Calculated properties

PdAu4Cu3Sn4 in C2/m by PET-OMat-S (machine-learned potential) => enthalpy of formation -0.17 eV per atom
TaVTe<sub>8</sub> in P422, biaxial ε<sub>∥</sub> = +1.2%, (110) plane by PBE => near-Fermi-level density of states (DOS, window half-width ≈ 0.2 eV) 0.294 states/eV per atom, spin polarization around the Fermi energy 1.86 %, largest atomic spin magnetic moment 0.770 μ_B, strain energy 1.905 meV atom⁻¹, ⟨σ<sub>∥</sub>⟩ (tension positive) 0.820 GPa
TlBiSe2 in R-3m by PBE (remark: doubtful: the gap is so narrow that the bands may be inverted) => orientationally averaged effective hole mass (harmonic average) 0.130 m_0
InAlO<sub>3</sub> in R32 by MACE-MPA-0 (machine-learned potential) => bulk modulus B 186 GPa
tetrataenite (NiFe), at p = 5 GPa by PBEsol => DOS at the Fermi level 0.602 states/eV per atom, average Fermi velocity 4.752 10⁵ m/s, spin polarization around the Fermi energy -23.98 %, largest atomic spin magnetic moment 2.490 μ_B; vs experiment: Fe0.5Ni0.5 (alloy, Fm-3m) at ambient pressure: ordered moment = 2.6 μB (for Fe, neutron diffraction and magnetometry)
Ba<sub>2</sub>MnFeO<sub>6</sub> in P4/mmm by SevenNet-0 (machine-learned potential) => bulk modulus B 125 GPa
GeBi<sub>2</sub>Sb<sub>2</sub>S<sub>7</sub> in P3m1 by LDA => electron effective mass 0.20 m_0
RhCuAl<sub>4</sub> in I422, uniaxial strain ε = +2% along [001] by PET-OMAD-S (machine-learned potential) => strain energy 2.245 meV atom⁻¹, uniaxial stress (tension positive) 2.314 GPa